Calculated properties

cubic thallium manganese fluoride [Pm-3m]; r²SCAN (remark: doubtful); directional harmonic mean hole mass ⟨1/m_h*⟩⁻¹: 3.761 m0
hexagonal neon [P63/mmc]; SOGGA (remark: doubtful); directional harmonic mean hole mass ⟨1/m_h*⟩⁻¹: 6.165 m0
monoclinic ZnSb2SeSCl2 [Cm]; GGA-PBEsol; directional harmonic mean hole mass ⟨1/m_h*⟩⁻¹: 0.662 m0; Hill shear modulus: 16.06 GPa; VRH Young's modulus: 39.52 GPa; median photon energy hν for optical transitions: 3.910 eV; ν_VRH: 0.231
CH2ClI [Pna21]; r²SCAN+D3(BJ); directional harmonic mean hole mass ⟨1/m_h*⟩⁻¹: 2.715 m0
orthorhombic selenium [C2221]; r²SCAN+D3(BJ) (remark: doubtful: it relaxed to a cell whose proportions differ from the given one's by over 8%); directional harmonic mean hole mass ⟨1/m_h*⟩⁻¹: 1.058 m0; vs expt.: Se (trigonal, P3121): hole mass = 1.4 m_e (density-of-states)
tetragonal carbon diselenide [P42/mnm]; HSE (remark: doubtful); directional harmonic mean hole mass ⟨1/m_h*⟩⁻¹: 0.972 m0
monoclinic C2H10N2OSe3W [P21/c]; rSCAN; directional harmonic mean hole mass ⟨1/m_h*⟩⁻¹: 3.168 m0
monoclinic BeZnSe2 [Cm], under uniaxial strain of +1.6% in the [010] direction; GGA-PBEsol; directional harmonic mean hole mass ⟨1/m_h*⟩⁻¹: 0.327 m0; elastic strain energy: 1.438 meV atom⁻¹; stress along the uniaxial loading direction (positive for tension): 1.539 GPa
scheelite-type strontium molybdate, at a pressure of 12 GPa; GLLB-SC (remark: doubtful); directional harmonic mean hole mass ⟨1/m_h*⟩⁻¹: 3.039 m0
orthorhombic MnZnF4 [Pnc2]; PBEsol+U (remark: not the ground state; doubtful); directional harmonic mean hole mass ⟨1/m_h*⟩⁻¹: 3.033 m0
CCl3F3Si [C2/m], at 2 GPa; r²SCAN+D4; directional harmonic mean hole mass ⟨1/m_h*⟩⁻¹: 2.115 m0
triclinic C8H9NOTe [P-1], at a pressure of 1.5 GPa; GAM (remark: doubtful); directional harmonic mean hole mass ⟨1/m_h*⟩⁻¹: 3.219 m0
rhombohedral CdB2GeO6 [R-3]; TASK; directional harmonic mean hole mass ⟨1/m_h*⟩⁻¹: 1.441 m0
orthorhombic LiTaSe3 [Pnma]; r²SCAN (remark: doubtful: the gap is so narrow that the bands may be inverted); directional harmonic mean hole mass ⟨1/m_h*⟩⁻¹: 0.716 m0
rhombohedral Al2PbZrO6 [R3]; GGA-PBEsol; directional harmonic mean hole mass ⟨1/m_h*⟩⁻¹: 1.393 m0; median photon energy hν for optical transitions: 7.388 eV
orthorhombic C2N2O [Pbca]; DFT-LDA; directional harmonic mean hole mass ⟨1/m_h*⟩⁻¹: 2.442 m0